Calculated properties

When gaseous WOCl4(OH2) (name: aquatetrachlorooxotungsten) is calculated with G0W0@ωB97X-D3(BJ)//ωB97X-D3(BJ) (remark: not checked against measurements), the vertical ionization energy from occupied level 1 (counted from the HOMO, degenerate levels as one) is 10.9 eV, the vertical ionization energy from occupied level 2 (counted from the HOMO, degenerate levels as one) is 11.6 eV, the vertical ionization energy from occupied level 3 (counted from the HOMO, degenerate levels as one) is 11.8 eV, the vertical ionization energy from occupied level 4 (counted from the HOMO, degenerate levels as one) is 11.9 eV, the vertical ionization energy from occupied level 5 (counted from the HOMO, degenerate levels as one) is 12.4 eV and the vertical ionization energy from occupied level 6 (counted from the HOMO, degenerate levels as one) is 13.1 eV. We ran r²SCAN on an O vacancy with 2 La in place of 2 Hf beside it near the interface of amorphous HfO2 on amorphous SiO2 (5.5 Å into the amorphous HfO2 from interface 1) (remark: one site in one model; the glass itself may hold the carrier; includes a wider rearrangement of the stack; the same calculation in HSE06 missed its lab check) and found that its (0/-1) charge transition level above the VBM of amorphous HfO₂ is 3.73 eV and its (-1/-2) charge transition level above the VBM of amorphous HfO₂ is 3.94 eV. When a surface W atom (bonded to H and 10 W; level with the adsorbate-free surface's top heavy atom; one of 2 alike) beside the adsorbed product of the step NMe2* → MeN=CH2* + H* (earlier: NMe2 is adsorbed alone) on bare W(110) slab (coverage 0.88 per nm²) is calculated with PBEsol ΔSCF on r2SCAN+rVV10 geometries (remark: its lab check passed, but had no case like this; the product may have lower forms), the W 4f7/2 binding energy (referenced to the Fermi level, calibrated to one measured line) is 31.20 eV and the tungsten 4f7/2 core-electron binding energy shift (ΔCEBE) from the same level in the substrate is -0.19 eV. When GaAlAs2 (P-4m2) with Te on 3.12% of the As sites (6.8×10²⁰ cm⁻³) (ordered alloy, periodic array of neutral dopants, at the undoped r2SCAN lattice, no spin-orbit coupling) is calculated with HSE06 on r2SCAN geometries (remark: not checked against measurements), the shift of the lowest split CBM level upon doping is -0.063 eV, the spectral weight of the lowest CBM-derived level is 86 %, the doping-induced shift of the second-lowest level of the split conduction band edge is -0.001 eV and the Bloch spectral weight of the next-to-lowest level of the split CB edge is 13 %. When Y on Ge's site in alpha-quartz GeO2 in P3121 (charge +1, spin 1, about C1 symmetry, nucleus: Y with 7 O at 2.01 to 2.87 Å, part of the defect, 3.27 Å from the atom with the most spin) is calculated with DD-PBE0 on HSE06 geometries (remark: a lower, rearranged state exists; the ground state is unsure; the isotropic part lacks core polarization), the ⁸⁹Y Fermi contact coupling a_iso is 2.81 MHz and the anisotropic ⁸⁹Y hyperfine parameter b (A∥ = a + 2b) is 0.07 MHz. When thermal ALD of IrSi on Si-terminated IrSi(011) (axes b < a < c) from Ir(EtCp)(cod), then SiH3CH3 (doses: 10 Pa for 2 s then 100 Pa for 10 s, with 5 s purges, cod: 1,5-cyclooctadiene) is calculated with a mean-field microkinetic model on RPBE//rev-vdW-DF2 (worse than guessing on published processes) (remark: this model missed its lab check; growth from the precursor alone may be false; the model has no sink for the precursor's carbon, so any that stays limits growth; no growth of IrSi, with solid C favoured; that may be false, as this functional puts deposition too far uphill), the net Ir growth per cycle at 200 °C is 0.00 atoms/nm², the net Si growth per cycle at 200 °C is 0.00 atoms/nm², the net Ir growth per cycle at 300 °C is 0.00 atoms/nm² and the net Si growth per cycle at 300 °C is 0.00 atoms/nm². When polar o-ZrO₂ co-doped on the cation sublattice with Mg (6.25%) and Mo (6.25%) (stress-free, one quasi-random Zr28Mg2Mo2O64 cell, uniform polarization reversal through the tetragonal structure) is calculated with GGA-PBEsol (remark: the same calculation in r2SCAN+rVV10 missed its lab check; real films switch at far lower fields), the intrinsic Ec from the steepest slope of the path (forward) is 6.7 MV/cm and the intrinsic coercive field for backward switching, from the steepest slope of the energy path is 7.5 MV/cm. When SiMe4 adsorbed on bare TiN(111), ending in Ti (coverage 1.08 per nm², intact) is calculated with rev-vdW-DF2 (remark: the same calculation in r2SCAN+rVV10 missed its lab check; at best metastable, as a reacted form is lower in r2SCAN+rVV10), the adsorption energy E_ads (negative = exothermic) is -0.73 eV. When the reaction Cu(hfac)2* → Cu(hfac)* + hfac* on Al-terminated θ-CuAl2(001) precovered with 1.6 CH3CH(CH2)CH3 per nm² (1.83 nm² cell, hfac: hexafluoroacetylacetonate) is calculated with harmonic transition-state theory on rev-vdW-DF2 (remark: this method missed its lab check on clean surfaces' barriers; the surface itself rearranges; an adsorbed state may be short-lived; it may split as it lands; the layer has a lower arrangement that the search missed; the saddle has no imaginary mode on a rigid slab; may be too fast, as any rise to the separated fragments isn't counted), the log10 k_fwd (s⁻¹) at 200 °C is 12.4, the log10 k_fwd (s⁻¹) at 300 °C is 12.4 and the log10 k_fwd (s⁻¹) at 400 °C is 12.4. We ran binary-encounter-Bethe (BEB) theory on Hartree-Fock orbitals with an ωB97M-V threshold on gaseous SiCl(NCO) (name: chloro(isocyanato)silicon) (remark: this method missed its lab check) and found that its maximum total electron-impact ionization cross section is 9.86 Å². When a beryllium dopant on a titanium site (Be_Ti) in rhombohedral BaTiO₃ is calculated with DD-RSH-CAM (remark: this charge state isn't settled), the shortest Be–O bond length, q = +2 is 1.63 Å, the off-center displacement of Be (charge state +2) is 0.72 Å, the shortest Be–O bond length, q = +1 is 1.64 Å, the off-center displacement of Be (charge state +1) is 0.71 Å, the shortest Be–O bond length, q = -2 is 1.59 Å and the off-center displacement of Be (charge state -2) is 0.84 Å. When the strontium–strontium complex (Sr_La–Sr_La) in rhombohedral LaAlO₃ in R3̄c (charge 0, atom: Sr with 12 O at 2.58 to 2.90 Å and 2 Al at 3.23 to 3.24 Å, part of the defect) is calculated with r2SCAN ΔSCF (remark: such values missed their lab check, which had only other elements), the Sr 3d binding energy minus that of strontium substituting for lanthanum in charge state -1 is 0.32 eV, the initial-state contribution to the Sr 3d core-level shift relative to substitutional Sr on the La site in charge state -1 is 0.31 eV and the final-state component of the Sr 3d CLS (vs. Sr_La with q = -1) is 0.01 eV.